## LiMnBr4 (#82)
AM05 results
calculated band gap: 0.7 eV

## Cu2CdSiS2Te2 (#5), uniaxial strain ε = +1% along [001]
hybrid DFT (HSE06) results
calculated band gap: 1.6 eV

## SnSeTe (#156)
hybrid DFT (HSE06) results
calculated band gap: 0.0 eV

## Al2CO (#166), +3% isotropic strain within the (11-20) plane
hybrid DFT (HSE06) results
calculated band gap: 1.3 eV

## Tl3VS4 (I-43m)
SCAN0 results
calculated band gap: 3.8 eV
expt.: optical gap = 1.8 eV (optical transmittance edge)

## A15 Ta3Ge
DFT (PBEsol) results
calculated band gap: 0.0 eV
expt.: band gap = 0 eV (A15 (Cr3Si type), a metal, no gap)

## VZrCN (#109)
hybrid DFT (HSE06) results
calculated band gap: 0.0 eV

## CoCu4 (C2/m)
hybrid DFT (HSE06) results
calculated band gap: 0.0 eV

## Rb2HfCl2Br4 (#12)
DFT (PBEsol) results
calculated band gap: 3.1 eV

## Ca2SiAl (#63), with the lattice vectors of Ca2GaAl
DFT (r2SCAN) results
calculated band gap: 0.0 eV

## Ba4SbICl4 (#8), uniaxial strain ε = +0.5% along [010]
rev-vdW-DF2 results
calculated band gap: 1.6 eV

## InAlPSb (#160), with the lattice vectors of GaAlPSb
M06-SX results
calculated band gap: 0.2 eV

## Ti4Si3C (#221)
hybrid DFT (HSE06) results
calculated band gap: 0.0 eV

## face-centered cubic Au, uniaxial strain ε = +1.5% along [111]
r2SCAN+D4 results
calculated band gap: 0.0 eV
expt.: unstrained Au (Fm-3m): band gap = 0 eV (a metal, no gap)

## LuBiO3 (R-3), at 8 GPa
PBE0 results
calculated band gap: 4.3 eV

## MgBi2HfO6 (#146)
hybrid DFT (HSE06) results
calculated band gap: 4.4 eV